First-principles data

formula; system; functional; remark; result
amorphous SiO2 with 4.1 OH per nm²; "reaction O-[C5H10F3Si]* + HfCl4 → O-HfCl3* + [C5H10F3Si]Cl at a full inhibitor layer of (dimethylamino)dimethyl(3,3,3-trifluoropropyl)silane (bound by SiMe2(C2H4CF3)(NMe2) + H* → SiC5H10F3* + C2H7N; 2.1 per nm²), 1.45 nm² cell, gas at 10 Pa"; transition-state theory on optB88-vdW//r²SCAN+rVV10; "not checked against measurements; one patch of a glass that a learned potential made; the slab has a lower form; with estimated vibrations"; log10(k/s⁻¹) from the adsorbed state at 250 °C -7.5
W (110), bare; "reaction [C4H9S]* + Mo(PhEt)2 → [C4H9S]Mo(PhEt)* + PhEt (Mo(PhEt)2 = bis(ethylbenzene)molybdenum) at a full inhibitor layer of butanethiol (bound by BuSH → C4H9S* + ½ H2; 6.1 per nm²), less one molecule per cell,, surface cell area 1.48 nm², p = 10 Pa"; transition-state theory on rev-vdW-DF2//r²SCAN+rVV10; "not checked against measurements; from a constrained structure, not a true saddle; the reference layer relaxed to a lower form; with estimated vibrations"; log10(k/s⁻¹) from the adsorbed state at 250 °C -39.5
hydroxylated monoclinic HfO2(-111), with 2.3 terminal OH and 2.3 bridging OH per nm²; "reaction O-H* + HfCl4 → O-HfCl3* + HCl at a full inhibitor layer of butanethiol (bound by BuSH + OH* → C4H9S* + H2O; 3.8 per nm²), 1.31 nm² cell, gas at 10 Pa"; transition-state theory on HSE06-D3(BJ)//r²SCAN+rVV10; "not checked against measurements; from a constrained structure, not a true saddle; the true top may be higher; with estimated vibrations"; log10(k/s⁻¹) from the adsorbed state at 250 °C -3.4
bare TiN(100); "reaction [C6H5O3P]H* + MoCl5 → [C6H5O3P]MoCl4* + HCl at a full inhibitor layer of phenylphosphonic acid (bound by PhPO3H2 → PC6H6O3* + ½ H2; 4.5 per nm²), less one molecule per cell,, 1.78 nm² cell, gas at 10 Pa"; transition-state theory on rev-vdW-DF2//r²SCAN+rVV10; "not checked against measurements; an unconfirmed saddle; each molecule is taken to wait as the bound ion; the adsorbed precursor is ionized, so this holds only at about one per cell; with estimated vibrations"; log10(k/s⁻¹) from the adsorbed state at 400 °C -6.2
bare Cu(111); "reaction HfCp(NMe2)3 → Hf(C5H5)(NMe2)2* + NMe2* (HfCp(NMe2)3 = (cyclopentadienyl)tris(dimethylamido)hafnium) at a full inhibitor layer of butanoic acid (bound by nPrCOOH → C4H7O2* + ½ H2; 6.1 per nm²), 1.48 nm² cell, gas at 10 Pa"; transition-state theory on optB88-vdW//r²SCAN+rVV10; "not checked against measurements; a structure isn't fully relaxed; a surface atom is drawn up, over an unknown barrier; from a constrained structure, not a true saddle; its electronic state is in doubt; with estimated vibrations"; log10(k/s⁻¹) from the adsorbed state at 250 °C -22.8
amorphous MoO3 with 4.1 OH per nm² (a model of molybdenum's native oxide); "reaction Ru(tmm)(CO)3 → Ru(tmm)(CO)2* + CO (Ru(tmm)(CO)3 = tricarbonyl(trimethylenemethane)ruthenium) at a full inhibitor layer of (dimethylamino)trimethylsilane (bound by SiMe3(NMe2) + H* → SiC3H9* + C2H7N; 2.7 per nm²), less one molecule per cell,, 1.46 nm² cell, gas at 10 Pa"; transition-state theory on optB88-vdW//r²SCAN+rVV10; "not checked against measurements; a structure isn't fully relaxed; from a constrained structure, not a true saddle; one patch of a glass that a learned potential made; with estimated vibrations"; log10(k/s⁻¹) from the adsorbed state at 250 °C -3.9